VHgLiO<sub>4</sub> in Cmcm, #63
functional: r2SCAN+rVV10
modulus of rigidity (G): 21 GPa
elastic modulus (E): 56 GPa

Sn<sub>3</sub>NaSe<sub>4</sub> in Cmmm, #65
functional: r2SCAN+rVV10
mass density: 5.66 g/cm^3
cohesive energy per atom: 3.41 eV per atom
density of states at the Fermi level: 0.49 per eV per atom

ZnAg<sub>2</sub>SiS<sub>4</sub> in I-4, #82
functional: DFT-r2SCAN
magnetic moment: 0.00 Bohr magnetons per atom

NaCl-type scandium monocarbide
functional: DFT-r2SCAN
modulus of rigidity (G): 77 GPa
elastic modulus (E): 198 GPa

Cu2CdSiS4 in I-42m
functional: DFT-HSE06
calculated bandgap energy: 2.33 eV
experimental value: Cu2CdSiS4 (wurtz-stannite, Pmn21): band gap 2.45 eV (300 K, indirect)

TiLi<sub>2</sub>N<sub>2</sub> in P-3m1, #164
functional: DFT-r2SCAN
magnetic moment: 0.00 Bohr magnetons per atom

α-bismuth(III) telluride
functional: rev-vdW-DF2
magnetic moment: 0.00 Bohr magnetons per atom

VMn<sub>5</sub>O<sub>8</sub> in P-1, #2
functional: r2SCAN+U
mass density: 4.64 g/cm^3
energy relative to competing phases: -5 meV/atom